Ge2SSe (Pmn21) / rev-vdW-DF2 / formation energy: -0.31 eV/atom
CoCsF$_4$Li (P2$_1$/c) / PBE+U / formation energy: -2.77 eV/atom